DFT results

crystal & space group & method & result \\
\hline
VCu2Ra2F12 & P-1 & r2SCAN+U & crystallographic density Dx 5.95 g/cm^3; decomposition energy ΔEd (compound minus competing phases) 2 meV atom⁻¹ \\
Tl3Ba & P6_3/mmc & revTPSS & crystallographic density Dx 9.68 g/cm^3; DOS(EF) 0.56 per eV per atom \\